[r²SCAN] YFe4Si6 (I-42m, no. 121): nearest neighbours (Fe–Si) = 2.19 Å, nearest neighbours (Y–Fe) = 2.98 Å
[r²SCAN] K3TcO2(CN)4 (P-1): mean Bader basin volume (K) = 21.2 Å³, mean Bader basin volume (Tc) = 10.9 Å³, mean Bader basin volume (C) = 12.5 Å³, mean Bader basin volume (O) = 17.4 Å³, mean Bader basin volume (N) = 24.4 Å³
[HSE06] FrCa2Ta3O10 (P4/mmm, no. 123): calculated band gap = 3.6 eV
[r²SCAN+U shifted to the HSE06 gap] SrFe2O4 (P2_1/m, no. 11): refractive index at long wavelengths = 2.09, electronic permittivity = 4.38, refractive index at 589 nm = 2.18, birefringence at long wavelengths = 0.095, birefringence at 589 nm = 0.135, Abbe number = 15
[r²SCAN] Ta4Nb2Ge3C3 (C2/c): field gradient Vzz (Nb) = -0.75 ×10²¹ V/m², field gradient's asymmetry (Nb) = 0.39, quadrupole coupling size (Nb) = 5.83 MHz, highest NQR line (Nb) = 0.960 MHz
[r²SCAN+U] Ag2CuF5 (Pbam): states at the Fermi level = 0.40 per eV per atom
[r²SCAN] RaAm(PO4)2 (C2/c, no. 15): magnetisation = 0.36 T
[r²SCAN] LaIr2Ga3 (Cmcm, no. 63): nearest neighbours (Ir–Ga) = 2.49 Å, nearest neighbours (La–Ga) = 3.12 Å
[r²SCAN] HoRe2 (P63/mmc): formation energy = -0.3 eV per atom
[r²SCAN] RbNbNiS3 (P2_1/m, no. 11): field gradient Vzz (Rb) = -5.63 ×10²¹ V/m², field gradient's asymmetry (Rb) = 0.54, quadrupole coupling size (Rb) = 18.2 MHz, highest NQR line (Rb) = 9.51 MHz, field gradient Vzz (Ni) = 2.22 ×10²¹ V/m², field gradient's asymmetry (Ni) = 0.53
[r²SCAN] Gd6Zn23 (Fm-3m, no. 225), 155Gd Mössbauer parameters: isomer shift against a source in SmPd3 (Gd) = 0.41 mm/s, quadrupole coupling (Gd) = 7.11 mm/s, field gradient Vzz (Gd) = 16.1 ×10²¹ V/m², field gradient's asymmetry (Gd) = 0.03
[r²SCAN+rVV10] KGdSe4 (P4/nbm, no. 125): largest spin moment within a sphere = 7.02 μB